DFT results

ωB97X-D3(BJ) gives an intermediate of the gas-phase ligand exchange Pt(acac)2 + Al(CH3)2Cl → Pt(acac)Cl + Al(acac)(CH3)2 (singlet, with both the old and the new bonds; acac: acetylacetonate) a distance between the Pt and O atoms whose bond is broken in the reaction of 2.01 Å, a Pt-O MBO (bond broken on reaction) of 0.49, a distance between the Al and Cl atoms whose bond is broken in the reaction of 2.36 Å, an Al-Cl MBO (bond broken on reaction) of 0.59, a distance between the Pt and Cl atoms that become bonded in the reaction of 2.30 Å and a Mayer bond order for the platinum–chlorine bond established in the course of the reaction of 0.62.